Calculations on a (001) surface slab of Mo2Pd3 (about 10 Å thick ({100} on the underlying cubic axes), with Ag for the outermost Pd) with DFT (LDA) yield a calculated band gap of 0.00 eV.
Calculations on the Rh5Cu (010) surface [C2/m] (3.8 Å film) with WC yield a density of states within about 0.2 eV of the Fermi level of 2.119 states/eV per atom.
Calculations on the La5Cu4Zn (110) surface [P4/mmm] (7.6 Å film) with DFT-HSE06 yield a work function of 2.91 eV.
With DFT-PBEsol, we obtain for In2GaAl2Sb5 [I-4m2] (remark: without LO-TO splitting) a top optical phonon of 318 cm⁻¹.
Calculations on a substitutional germanium impurity at the arsenic site (Ge_As) in Sc4AsS2 [P21/m] (1 in 4) with DFT-PBEsol (remark: doubtful: it relaxed to a cell whose proportions differ from the given one's by over 8%) yield a substitution energy of 0.82 eV.
Calculations on Y3ScAg2 [P4/mmm] with DFT-PBEsol yield a volume of 24.5 Å³ per atom.
With DFT-r2SCAN, we obtain for Ag substituting for Si (site 1 of 3) in open-framework Si (Si24) [Cmcm] (2.78% Ag) a largest spin moment on one atom of 0.092 μB.
Calculations on Ru2In3Pb [Fmmm] with DFT-r2SCAN (remark: doubtful: the cell and its end members may not have kept one structure) yield an energy of mixing from RuIn2 and RuPb2 in the P4/mmm structure of 16.07 meV/atom.
With DFT-r2SCAN, we obtain for Al substituting for Si (site 1 of 4) in TiSi2C3 [Cm] (1 in 16) a substitution energy of 1.36 eV.
Calculations on Cd4ZnS5 [I-4] with SevenNet-0 (machine-learned potential) yield a shear modulus (Hill average) of 17.13 GPa, a Young's modulus (Hill average) of 46.65 GPa, an elastic constant C11 of 74.32 GPa, an elastic constant C12 of 43.83 GPa, an elastic constant C13 of 49.58 GPa and an elastic constant C33 of 69.26 GPa.
Calculations on a substitutional platinum impurity at the ruthenium site (Pt_Ru) in MgRu2B2 [P4/mbm] (1 in 12) with DFT-HSE06 yield a density of states within about 0.4 eV of the Fermi level of 0.198 states/eV per atom.
Calculations on SrMg2Pt [R3m] with DFT-r2SCAN yield a lattice constant a of 4.631 Å and a lattice constant c of 17.04 Å.